Calculated properties

| Crystal | Space group | System | Functional | Remark | Average DOS within approximately ±0.4 eV of the Fermi level [states/eV per atom] |
|---|---|---|---|---|---|
| Hf2ZrTaSi2 | Fmm2 | W substituting for Hf, 1 in 12 | r2SCAN+SOC | - | 0.439 |
| Pd12CuIn3 | No. 123 | Cd replacing Pd (Cd(Pd)) (site 1 of 5), 1/24 substitution | vdW-DF3-opt1 | - | 0.734 |
| Mg3Y3PtCuZn | P3 | neutral Y vacancy, 27-atom cell | r2SCAN meta-GGA | - | 0.735 |
| Nb5B2P | No. 69 | C replacing P (C(P)), 1/4 substitution | r2SCAN meta-GGA | doubtful: the average over energy may be far from the value at the Fermi level itself, and can even change the other way | 0.264 |